DFT results

r2SCAN predicts that Co1 Si1 W4 (#124) has a total magnetic moment per atom of 0.00 Bohr magnetons per atom.

r2SCAN predicts that Cu2 Gd1 O4 (211̄) (#15) has a surface energy γ of 1.23 J/m^2.

r2SCAN+D4 gives the (0001) surface of Al2SiS2 (R-3m) a surface energy γ of 0.10 J/m^2.

LDA gives In12 Sn3 Zr5 (#87) a density of 8.59 g/cm³, a signed distance to the hull of all other phases (positive above) of 17 meV/atom and a total DOS at the Fermi energy of 0.23 per eV per atom.

r2SCAN gives Cu9Ta8O24 (C2/m) a shear modulus of 33 GPa and an elastic modulus of 87 GPa.

r2SCAN+rVV10 predicts that As1 Ba4 La1 S16 Sr12 (#2) has a B0 of 52 GPa.

r2SCAN predicts that Ca12 Hg1 O13 (#87) has a total magnetic moment per atom of 0.00 Bohr magnetons per atom.

r2SCAN+rVV10 gives In1 La5 Se4 (#87) a density of 6.31 g/cm³, a signed distance to the hull of all other phases (positive above) of 25 meV/atom, an atomization energy per atom of 5.37 eV atom⁻¹ and a total DOS at the Fermi energy of 0.42 per eV per atom.

RPBE gives eta′-Cu₆Sn₅ (510) an E_vac − EF of 4.23 eV.

r2SCAN gives LaPr2BiO4I4 (P4mm) a mean atomic volume of 26.9 Å³/atom.

r2SCAN gives the (001) surface of Rb2CdSnS4 (C2/c) a surface energy γ of 0.23 J/m^2.

PET-MAD, on structures that it relaxed and DFT didn't gives B2 Cd1 Ir5 Mg1 Ni1 (100) (#10) (remark: on the NiIr2 side of (100), next to Ir and Ni) a MLIP energy of adjacent coadsorbed H₂O fragments (MLIP-relaxed structures) of -1.04 eV.

r2SCAN+rVV10 gives Se1 Tl2 (#194) a shear modulus of 9 GPa and an elastic modulus of 24 GPa.

r2SCAN gives K1 N16 Si8 Ta4 (#187) a density of 5.53 g/cm³, a signed distance to the hull of all other phases (positive above) of 53 meV/atom and an atomization energy per atom of 6.28 eV atom⁻¹.

r2SCAN gives CaCu15ZnGa15Te32 (P1) a total magnetic moment per atom of 0.00 Bohr magnetons per atom.

r2SCAN+rVV10 gives PdGaF7 (Cmcm) a shear modulus of 16 GPa and an elastic modulus of 41 GPa.

HSE06 predicts that Mg2 O4 Ti1 (#74) has an enthalpy of formation of -2.99 eV atom⁻¹. In experiments on Mg2 O4 Ti1 (Fd-3m), the formation enthalpy is -2165 kJ/mol (298 K).

r2SCAN gives Mo1 S1 Sb2 (001) (#11) (remark: perhaps lowered by a distortion) a surface energy γ of 0.45 J/m^2.

r2SCAN+rVV10 predicts that W2As4S7 (R3) has an enthalpy of formation of -0.47 eV atom⁻¹.

RPBE gives the (114) surface of RhCu12Ga3 (P4/mmm) a H adsorption energy (RPBE) of -0.40 eV, a RPBE Ead(CH₃) of 1.07 eV and a RPBE adsorption energy difference ΔE_H − ΔE_CH₃ of -1.46 eV.

r2SCAN predicts that As2 Sc3 Se1 (#71) has a shear modulus of 63 GPa and an elastic modulus of 152 GPa.

RPBE predicts that Co2 Sc1 Si2 Ti1 (011) (#31) has a N adsorption energy (RPBE) of -1.38 eV.

HSE06 predicts that Bi1 Cs3 (#221) has a density of 2.20 g/cm³ and a signed distance to the hull of all other phases (positive above) of 160 meV/atom. As measured, Bi1 Cs3 (cubic, Fd-3m) has a density of 5.01 g/cm³ (calculated from crystal structure).

r2SCAN gives Ba1 Pt63 (#225) a shear modulus of 51 GPa and an elastic modulus of 144 GPa.

r2SCAN+rVV10 gives Ir2 P2 Sr1 (#154) a total magnetic moment per atom of 0.00 Bohr magnetons per atom.

r2SCAN+U (on a learned potential's structures, which DFT didn't relax again where its forces were small, with any size correction from that potential's own relaxations) predicts that La2CoTiO6 (P21/c) has a migration barrier Em for 3D O diffusion by the vacancy mechanism of 0.83 eV.

r2SCAN+rVV10 gives Cl2 In1 Tl1 (#198) a shear modulus of 8 GPa and an elastic modulus of 20 GPa.

HSE06 gives Mg1 Na2 Si1 Te4 (#7) a total magnetic moment per atom of 0.00 Bohr magnetons per atom.

r2SCAN gives K1 Mn1 O8 W2 (#2) a shear modulus of 42 GPa and an elastic modulus of 106 GPa.

r2SCAN predicts that Cu2 La2 Ni1 (#63) has a shear modulus of 16 GPa and an elastic modulus of 44 GPa.

r2SCAN+U gives monoclinic WO₂ (100) a surface energy γ of 1.56 J/m^2.

r2SCAN predicts that Ac1 Cl1 O4 W1 (#14) has an enthalpy of formation of -2.93 eV atom⁻¹.